With PET-MAD-S 1.6 (machine-learned potential), we obtain for Ge_Si in LaAu6Si2 [P4/mmm] (1/8 substitution) a ΔE_sub of 0.32 eV.